amorphous InGaZnO4 (cooled at 270 K/ps), In atom (bonded to 5 O; 3.90 Å from the defect) at an O vacancy holding two H (charge 0; as two H on metals; the missing O was bonded to 3 Zn; nearest metals Zn at 1.6 Å, Zn at 2.1 Å, Zn at 2.3 Å, Zn at 3.1 Å and In at 3.7 Å)
functional: HSE06 on r²SCAN geometries
remark: such values missed their lab check, which had only other elements; a learned potential made the glass
quadrupole coupling C_Q of ¹¹⁵In: -245 MHz